Simulation summary

We ran r²SCAN with HSE06 band edges on beryllium on the hafnium site in ordered Hf0.5Zr0.5O2 (P21) (ordered alloy, elemental reference states for all atomic chemical potentials) (remark: not checked against measurements) and found that its formation energy for EF in the middle of the band gap is 5.67 eV and its lowest-formation-energy charge state at midgap is -2 e.